- InGaZnO4 (amorphous), O atom (neighbours Zn at 1.93 Å (which has 4 O), In at 2.13 Å (5 O), In at 2.13 Å (5 O), Zn at 2.40 Å (6 O); 2.49 Å from the defect) at an O vacancy holding two H (charge +1; as two H on metals; the missing O was bonded to 1 Ga and 3 Zn; nearest metals Zn at 1.8 Å, Zn at 1.9 Å, Zn at 2.6 Å, Ga at 3.1 Å and In at 3.4 Å): LAK on r2SCAN geometries (remark: a learned potential made the glass; the structure isn't a minimum in HSE06; this form is never the stable one in HSE06) atomic s spin population ρs in the PAW sphere 0.003 electrons, p contribution to the atom's net spin in its projector augmented-wave (PAW) sphere 0.099 electrons